DFT results

rev-vdW-DF2 gives Ga on B's site in free-standing monolayer h-BN (remark: the conduction band edge is a weakly bound state; such values missed their lab check) a transition level ε(0/-) measured down from the CBM of 0.84 eV.
hybrid DFT (HSE06) gives Cl on O's site in amorphous In-Ga oxide (In:Ga = 1:1) (at an O site originally bonded to Ga at 1.88 Å, Ga at 1.90 Å, In at 2.18 Å) (remark: a learned potential made the glass; not checked against measurements; one site in one model; may include the glass's own relaxation) a transition level ε(+/-) measured down from the CBM of -0.80 eV.
HISS predicts that F occupying the oxygen site in amorphous 5:1:6 In-Ga-Zn oxide (parent site O, CN = 4: Ga (1.87 Å), Zn (2.02, 2.10, 2.14 Å)) (remark: a learned potential made the glass; not checked against measurements; one site in one model; may include the glass's own relaxation) has a transition level ε(+/-) measured down from the CBM of -0.57 eV.
hybrid DFT (HSE06) predicts that O_i defect in amorphous In-Zn oxide, cation ratio In:Zn = 2:1 (avg. over sites) (remark: a learned potential made the glass; not checked against measurements, and a related check on crystals missed; the RPA puts such levels lower in energy) has a transition level ε(0/2-) measured down from the CBM of 0.55 eV.
HISS predicts that N occupying the oxygen site in amorphous 2:3:1 In-Ga-Zn oxide (avg. over sites) (remark: a learned potential made the glass; not checked against measurements, and a related check on crystals missed) has a transition level ε(+/-) measured down from the CBM of 1.45 eV and a transition level ε(+/-) measured from the VBM of 2.14 eV.
DFT (r2SCAN) gives a substitutional nitrogen impurity (N_O) in an amorphous oxide of Ga and Zn in the atomic ratio 1:5 (on the site of a host O formerly bound to Zn (1.82 Å), Zn (2.05 Å), Zn (2.12 Å) and Zn (2.18 Å)) (remark: a learned potential made the glass; not checked against measurements, and a related check on crystals missed; a single hole may be bound too weakly; one site in one model; the holes would rather be in the valence band) a transition level ε(+/0) measured down from the CBM of 1.41 eV and a transition level ε(+/0) measured from the VBM of -0.11 eV.
DD-PBE0 gives F occupying the oxygen site in amorphous 4:1:1 In-Ga-Zn oxide (on a threefold-coordinated O site with In neighbors at 2.11, 2.11 and 2.11 Å in the pristine host) (remark: a learned potential made the glass; not checked against measurements; one site in one model; may include the glass's own relaxation) a transition level ε(+/-) measured down from the CBM of -0.65 eV.
hybrid DFT (HSE06) predicts that a substitutional chlorine impurity (Cl_O) in an amorphous oxide of In and Ga in the atomic ratio 1:2 (O site with Ga–O = 1.83 Å and In–O = 2.06, 2.15 Å before defect formation) (remark: a learned potential made the glass; not checked against measurements; one site in one model) has a transition level ε(+/-) measured down from the CBM of -0.35 eV.